Simulation summary

| Crystal | Symmetry | Functional | Heat of formation [eV per atom] |
|---|---|---|---|
| cubic Cr3Ni | Pm-3n, No. 223 | DFT-r2SCAN | 0.3 |
| IrCo2PdSi4 | Pmmm | PET-OMat-S (machine-learned potential) | -0.3 |
| Pd3Zn8 | C2/m | DFT-HSE06 | -0.5 |
| rhombohedral Mn3NiS6 | R-3, No. 148 | PET-OMat-S (machine-learned potential) | -0.6 |